According to DFT-PBE, AlB2-type HfB2 (ε = -2.4% along [0001], all other strain components zero) has a theoretical band gap of 0.0 eV. As measured, unstrained HfB2 (P6/mmm) has a band gap of 0 eV (a metal, no gap).
According to DFT-r2SCAN, α-Ca ((001)-plane biaxial strain: -3%) has a theoretical band gap of 0.0 eV. Experimentally, unstrained Ca (fcc, Fm-3m) has a band gap of 0 eV (a metal, no gap).
At the GW (G0W0@PBE) level, Na3As-type Li3P ((0001)-plane biaxial strain: -1%) shows a theoretical band gap of 1.4 eV.
According to HSEsol, tetragonal ordered Hf0.25Zr0.75N [P4/mmm] has a theoretical band gap of 0.0 eV.